Calculated properties

We ran ωB97M-V//ωB97X-D3(BJ) on gaseous Hhfac (name: hexafluoroacetylacetone (enol)) and found that its vertical ionization energy is 10.60 eV, its adiabatic ionization energy is 10.18 eV and its adiabatic electron affinity is 1.66 eV.
We ran PBE0-D3(BJ)//ωB97X-D3(BJ) on gaseous Hf(NMe2)2(OH)2 (name: bis(dimethylamido)dihydroxohafnium) (remark: not checked against measurements) and found that its vertical ionization energy is 7.31 eV and its adiabatic ionization energy is 6.86 eV.
When gaseous W(NtBu)2(NMe2) (name: bis(tert-butylimido)(dimethylamido)tungsten) is calculated with ωB97M-V//ωB97X-D3(BJ) (remark: not checked against measurements), the vertical ionization energy is 7.18 eV, the adiabatic ionization energy is 6.64 eV, the vertical electron affinity is 1.06 eV, the adiabatic electron affinity is 1.27 eV and the anion vertical detachment energy is 1.31 eV.
We ran r2SCAN-D4//ωB97X-D3(BJ) on gaseous InCl(NEtMe) (name: chloro(ethylmethylamido)indium) (remark: not checked against measurements) and found that its vertical ionization energy is 8.17 eV, its vertical electron affinity is 1.32 eV, its adiabatic electron affinity is 2.38 eV and its anion vertical detachment energy is 2.82 eV.
When gaseous SbCl2(NMe2) (name: dichloro(dimethylamido)antimony) is calculated with ωB97M-V//ωB97X-D3(BJ) (remark: not checked against measurements), the vertical ionization energy is 8.81 eV, the adiabatic ionization energy is 8.13 eV, the adiabatic electron affinity is 1.47 eV and the anion vertical detachment energy is 3.05 eV.
We ran r2SCAN-D4//ωB97X-D3(BJ) on gaseous SiMe(NC4H8) (name: methyl(pyrrolidino)silicon) (remark: not checked against measurements) and found that its vertical ionization energy is 7.57 eV and its adiabatic ionization energy is 7.17 eV.
We ran PBE0-D3(BJ)//ωB97X-D3(BJ) on gaseous SiO(OH) (name: hydroxooxosilicon) (remark: not checked against measurements) and found that its vertical ionization energy is 10.34 eV, its adiabatic ionization energy is 9.27 eV, its vertical electron affinity is 2.07 eV, its adiabatic electron affinity is 2.42 eV and its anion vertical detachment energy is 2.76 eV.
When gaseous PMe2(SMe) (name: (methanethiolato)dimethylphosphine) is calculated with PBE0-D3(BJ)//ωB97X-D3(BJ) (remark: not checked against measurements), the vertical ionization energy is 8.31 eV and the adiabatic ionization energy is 7.53 eV.
When gaseous SiMe3Cl (name: chlorotrimethylsilane) is calculated with PBE0-D3(BJ)//ωB97X-D3(BJ) (remark: not checked against measurements), the vertical ionization energy is 10.24 eV and the adiabatic ionization energy is 9.61 eV.
We ran r2SCAN-D4//ωB97X-D3(BJ) on gaseous InMe2Et (name: ethyldimethylindium) (remark: not checked against measurements) and found that its vertical ionization energy is 8.24 eV, its adiabatic ionization energy is 7.30 eV, its adiabatic electron affinity is 0.38 eV and its anion vertical detachment energy is 1.05 eV.
When gaseous SiN (name: silicon mononitride) is calculated with B2GP-PLYP-D3(BJ)//ωB97X-D3(BJ) (remark: not checked against measurements), the vertical ionization energy is 10.13 eV and the vertical electron affinity is 3.21 eV.
When gaseous AuMe3 (name: trimethylgold) is calculated with r2SCAN-D4//ωB97X-D3(BJ) (remark: not checked against measurements), the vertical ionization energy is 8.35 eV, the adiabatic ionization energy is 7.88 eV, the vertical electron affinity is 0.91 eV, the adiabatic electron affinity is 1.23 eV and the anion vertical detachment energy is 1.54 eV.